formula & space group & method & result \\
\hline
CaRu2P2 & I4/mmm & r2SCAN meta-GGA & unscreened plasma energy of free electrons 4.20 eV; least unscreened plasma energy over polarisations 3.85 eV; lowest plasmon 20.27 eV; sunlight absorbed by an opaque piece 52 %; daylight through a 10 nm film 29 %; width of hyperbolic range 0.00 eV \\
PdAu2Ga8 & C2/m & r2SCAN meta-GGA & mean Bader basin volume (Pd) 19.8 Å³; mean Bader basin volume (Au) 23.0 Å³; mean Bader basin volume (Ga) 16.2 Å³ \\
La2YAg3 & P4/mmm & r2SCAN meta-GGA & field gradient Vzz (La) -3.93 ×10²¹ V/m²; field gradient's asymmetry (La) 0.00; quadrupole coupling size (La) 19.6 MHz; highest NQR line (La) 4.19 MHz; field gradient Vzz (Y) 2.99 ×10²¹ V/m²; field gradient's asymmetry (Y) 0.00 \\
Ba2Pd6GeBi & C2/m & r2SCAN meta-GGA & colour CIELAB (L*) 76; colour CIELAB (a*) -1; colour CIELAB (b*) 0.00; colour CIELAB (C*) 1 \\
Y2IrPd3In2 & P3m1 & r2SCAN meta-GGA & resistivity times mean free path along worst axis 20.2 ×10⁻¹⁶ Ω m² \\
Mg2Si5N8 & Cc & r2SCAN meta-GGA & shear modulus 112 GPa; Young's modulus 274 GPa; Poisson ratio 0.22; density 2.97 g/cm³; hydrostatic bulk modulus 165 GPa; universal anisotropy index 0.05 \\
ordered Ba0.4Sr0.6 & R-3m & r2SCAN meta-GGA & nearest neighbours (Sr–Sr) 4.34 Å; nearest neighbours (Ba–Ba) 4.41 Å \\
La3Ir2In4 & P-6 & r2SCAN meta-GGA & volume 25.0 Å³/atom \\
Cs3Sr2UTe6 & C2/m & r²SCAN+rVV10 & electron mass (along b) 2.5 m_e; electron mass (at 3° from a) 6.1 m_e; electron mass (at 3° from the normal to the ab plane) 15 m_e \\
half-Heusler YPtSb & - & r2SCAN meta-GGA & electrons per atom (filled shells, Y 4d) 2.1; band centre from the valence band top (filled shells, Y 4d) -3.04 eV; electrons per atom (filled shells, Pt 5d) 9.0; band centre from the valence band top (filled shells, Pt 5d) -3.83 eV; electrons per atom (filled shells, Sb 5s) 1.6; band centre from the valence band top (filled shells, Sb 5s) -10.19 eV \\
BaNdMn2O5 & P4/mmm & r²SCAN+U & interband ε2 (3 eV) 0.73; interband ε2 (5 eV) 1.3 \\
Mg3HfZn4 & I4/mmm & r2SCAN meta-GGA & nearest neighbours (Mg–Zn) 2.78 Å; nearest neighbours (Hf–Zn) 2.82 Å \\
LaCoSn3 & I4mm & r2SCAN meta-GGA & interband ε2 (0.5 eV) 53; interband ε2 (0.75 eV) 28; interband ε2 (1 eV) 37; interband ε2 (1.25 eV) 38; interband ε2 (1.5 eV) 29; interband ε2 (2 eV) 23 \\
Cu2ZnSiTeSe3 & Cm & r2SCAN meta-GGA & r2SCAN gap without the coupling 0.67 eV \\
C7H8ClNO3S & Cc & r²SCAN+rVV10 & electrons per atom (filled shells, C 2p) 2.8; band centre from the valence band top (filled shells, C 2p) -4.41 eV; electrons per atom (filled shells, H 1s) 0.6; band centre from the valence band top (filled shells, H 1s) -5.56 eV; electrons per atom (filled shells, O 2p) 4.9; band centre from the valence band top (filled shells, O 2p) -2.63 eV \\
Sr2Rh3IrGa4 & P-4m2 & r2SCAN meta-GGA & volume 19.0 Å³/atom \\